AgAlP2S6 (space group Fdd2, no. 43), Se_S center, Wyckoff position 16b at (0.02, 0.24, 0.5), most favourable chemical potential limit for the defect by r²SCAN with HSE06 band edges (remark: further charges may be stable) -> defect formation energy of the 0 charge state for EF at the valence band edge 0.04 eV
Zn3P2S8 (space group P-4n2), Li on Zn's site, site 2a at 0 0 0, in the growth that favours it most by r²SCAN with HSE06 band edges (remark: further charges may be stable) -> defect formation energy of the +1 charge state for EF at the valence band edge 1.39 eV, defect formation energy of the 0 charge state for EF at the valence band edge 0.86 eV, defect formation energy of the -1 charge state for EF at the valence band edge 1.50 eV
indium aluminum telluride (InAlTe3) (space group Cc, no. 9), In_Al center, at the chemical potential limit most favorable to the defect by r²SCAN+rVV10 with HSE06 band edges -> defect formation energy of the 0 charge state for EF at the valence band edge 0.04 eV, defect formation energy of the -2 charge state for EF at the valence band edge 4.04 eV
magnesium zinc telluride (Mg3ZnTe4) (space group P-43m, no. 215), Mg_i center, at the chemical potential limit most favorable to the defect by r²SCAN+rVV10 with HSE06 band edges -> defect formation energy of the +2 charge state for EF at the valence band edge -1.23 eV, defect formation energy of the 0 charge state for EF at the valence band edge 3.48 eV
chalcopyrite BeSiAs2, V_As center, at the chemical potential limit most favorable to the defect by r²SCAN with HSE06 band edges -> defect formation energy of the +1 charge state for EF at the valence band edge 2.15 eV, defect formation energy of the 0 charge state for EF at the valence band edge 2.79 eV, defect formation energy of the -1 charge state for EF at the valence band edge 4.09 eV
α-PbO2-type tin(IV) oxide (space group Pbcn, no. 60), V_Sn center, at the chemical potential limit most favorable to the defect by r²SCAN with HSE06 band edges -> defect formation energy of the +1 charge state for EF at the valence band edge 6.85 eV, defect formation energy of the 0 charge state for EF at the valence band edge 8.68 eV, defect formation energy of the -1 charge state for EF at the valence band edge 11.30 eV, defect formation energy of the -2 charge state for EF at the valence band edge 13.62 eV, defect formation energy of the -3 charge state for EF at the valence band edge 16.17 eV, defect formation energy of the -4 charge state for EF at the valence band edge 19.01 eV
divanadium pentoxide (V2O5) (space group Cc, no. 9), Cl_O center, 4a site (0.52, 0.16, 0.02), most favorable growth conditions for the defect by r²SCAN with HSE06 band edges -> defect formation energy of the +1 charge state for EF at the valence band edge -1.02 eV, defect formation energy of the 0 charge state for EF at the valence band edge 1.07 eV
grossite monocalcium dialuminate, V_Al center, 8f position, fractional coordinates 0.12, 0.44, 0.74, synthesis conditions most favouring the defect by r²SCAN with HSE06 band edges -> defect formation energy of the +3 charge state for EF at the valence band edge 4.99 eV, defect formation energy of the +2 charge state for EF at the valence band edge 4.49 eV, defect formation energy of the +1 charge state for EF at the valence band edge 4.80 eV, defect formation energy of the 0 charge state for EF at the valence band edge 6.07 eV, defect formation energy of the -1 charge state for EF at the valence band edge 7.66 eV, defect formation energy of the -2 charge state for EF at the valence band edge 9.44 eV